Calculated properties

compound  case  functional  remark  result
Cl replacing Si at the (112)[1$\bar{1}$0] STGB in C11b WSi$_{2}$  solute concentration at the boundary of 1 atom/0.82 nm²  RPBE  not checked against measurements; the solute relaxes over 1 Å off that site  E$_{seg}$ at the most stable segregation site, relative to a substitutional site in bulk WSi$_{2}$ (negative if bound) -2.02 eV
substitutional Cl on W sites at the WSi$_{2}$(110)/TiN(111) interface (tetragonal WSi$_{2}$, N-terminated TiN)  substituting for W 0.8 Å from the interface plane, one solute atom per 0.71 nm², matched at 4:9 surface cells, rotated by 0.2°, TiN strained by 1.2% and 0.4%  r2SCAN meta-GGA  not checked against measurements; an idealized interface, with no sites tried inside the TiN; the solute relaxes over 1 Å off that site  E$_{seg}$ relative to a substitutional site in bulk WSi$_{2}$ (negative if bound) -4.33 eV
Cl substituting for W at the coincidence interface of tetragonal WSi2(110) with Si-terminated 3C-SiC(111)  substituting on the most open W site, one solute atom per 0.71 nm², matched at 4:9 surface cells, rotated by 0.2°, SiC strained by -1.7% and -2.5%  r2SCAN meta-GGA  not checked against measurements; an idealized interface, with no sites tried inside the SiC; the solute relaxes over 1 Å off that site  E$_{seg}$ relative to a substitutional site in bulk WSi$_{2}$ (negative if bound) -4.03 eV